vdW-DF-cx predicts that TiHf3S8 (C2/m) (remark: doubtful: it includes the strain energy of another functional's geometry) has a formation energy of -1.6 eV per atom.
DFT-PBEsol gives KRbBr2 (Fm-3m) a formation energy of -1.8 eV per atom.
DFT-HSE06 predicts that InSc2Mg (Cmcm) has a formation energy of -0.4 eV per atom.
DFT-PBEsol gives Fe4LaCa3C4 (I4mm) a formation energy of -0.2 eV per atom.